Calculated properties

FeF2 (Pbca) by r2SCAN+U -> m_h* along c 30 m_0, m_h* along a 46 m_0
RbLiCeCl6 (P-31c) by r2SCAN+rVV10 -> valence-band hole effective mass within the ab plane 21 m_0, m_h* along c 25 m_0